Calculations on Sc2GaN3 [Pmmn] with HSE06 yield a computed minimum direct band gap of 1.888 eV.
Calculations on Au2N2C2SO [Pm, no. 6] with DD-r2SCANH yield a computed minimum direct band gap of 3.712 eV.
With r2SCAN, we obtain for SrBa2PbTeSe3 [Pm] a computed minimum direct band gap of 2.499 eV.
Calculations on MgAl2O4 [Cmcm] with r2SCAN+D3(BJ)-ATM yield a computed minimum direct band gap of 6.165 eV.
Calculations on BSF [P21/m] with rev-vdW-DF2 yield a computed minimum direct band gap of 3.124 eV.
Calculations on Cs2Cd2SPo2 [C2/m, no. 12] (+2% axial strain in the [001] direction) with B1WC yield a computed minimum direct band gap of 1.774 eV.
With MS0, we obtain for AgHg2LuSe2S2 [Cm] a computed minimum direct band gap of 0.375 eV.
Calculations on InAl3As4 (indium aluminum arsenide) [P-43m, no. 215] (+0.8% axial strain in the [001] direction) with LDA yield a computed minimum direct band gap of 1.110 eV.
With LDA, we obtain for BaCa2SeO6 [R-3, no. 148] (-2% (0001) biaxial strain) a computed minimum direct band gap of 3.027 eV.
Calculations on SnGeO4 [Pmmm, no. 47] (+1.5% axial strain in the [100] direction) with DD-r2SCANH yield a computed minimum direct band gap of 3.750 eV.
Calculations on YCuS2 (yttrium copper sulfide) [P2/m, no. 10] with r2SCAN+D3(BJ) yield a computed minimum direct band gap of 1.701 eV.
Calculations on In5P3Sb2 [I-4m2, no. 119] with HSE06 yield a computed minimum direct band gap of 0.507 eV.
Calculations on Zr2SiGeO8 [I-4m2] (-1% biaxial strain in the (110) plane) with HSE06 yield a computed minimum direct band gap of 6.715 eV.
With r2SCAN+D3(BJ), we obtain for KB2NbO6 [R-3, no. 148] a computed minimum direct band gap of 3.203 eV.
Calculations on K2NiF4-type barium orthoplumbate with RS-DDH yield a computed minimum direct band gap of 3.551 eV.
With HISS, we obtain for GaAl3N2P2 [P3m1] a computed minimum direct band gap of 0.544 eV.
Calculations on Ag2SnSe2Te [Cmc21] with HSE06 yield a computed minimum direct band gap of 0.756 eV.
Calculations on strontium trisulfide [Aea2, no. 41] (keeping the BaS3 lattice) with PBEsol yield a computed minimum direct band gap of 0.981 eV.
With HSE06+D3, we obtain for In2Br4ICl [Cm, no. 8] (keeping the Sc2Br4ICl lattice) a computed minimum direct band gap of 3.500 eV.
With PBE0-1/3, we obtain for LiAgPb2Cl6 [R3] a computed minimum direct band gap of 6.117 eV.
Calculations on InGaSe2 (indium gallium selenide) [Pmn21, no. 31] with HSE12s yield a computed minimum direct band gap of 2.015 eV.
With GW (G0W0@PBEsol), we obtain for Rb2NaLiZn2Se4 [C222, no. 21] a computed minimum direct band gap of 2.791 eV.
Calculations on Cd3ZnS3Te [Pm, no. 6] (-1% (010) biaxial strain) with HSE06 yield a computed minimum direct band gap of 1.805 eV, an E_strain of 1.401 meV atom⁻¹ and a mean biaxial stress (tension positive) of -0.848 GPa.
With HSE06, we obtain for Zn4SSe3 [P3m1] a computed minimum direct band gap of 2.448 eV.